First-principles data

PBEsol ΔSCF on r2SCAN+rVV10 geometries predicts that a Hf atom (bonded to 4 N, and to 2 F of the surface) of intact adsorbed Hf(NMe2)4 on fluorinated (-111) facet of m-HfO2 (θ_F = 18.3 nm⁻²) (surface concentration Γ = 0.76 nm⁻²) (remark: not checked against measurements; the surface is metastable, as it has a lower form; a bond of the surface opens; less sure for a transition metal in a compound) has a Hf 4f7/2 binding energy shift relative to Hf bonded to 4 N in gas-phase Hf(NMe2)4 of 2.77 eV.
PBEsol ΔSCF on r2SCAN+rVV10 geometries gives a Hf atom (in Cl3H2HfO2Y; bonded to O and 3 Cl) of the adsorbed product of the step Y-O-H* + HfCl4 → Y-O-HfCl3* + HCl (earlier: YCp3 binds at O-H and loses Cp as CpH, then H2O replaces the grafted group's Cp with OH, releasing CpH (twice)) on α-cristobalite SiO2(101) with 4.9 Q³ silanols/nm² (surface concentration Γ = 0.61 nm⁻²) (remark: not checked against measurements; one OH had gained or lost an atom beforehand, which the equation doesn't show; the product may have lower forms; less sure for a transition metal in a compound) a Hf 4f7/2 BE shift from Hf with 4 bonded Cl neighbors in HfCl4 vapor of -1.40 eV.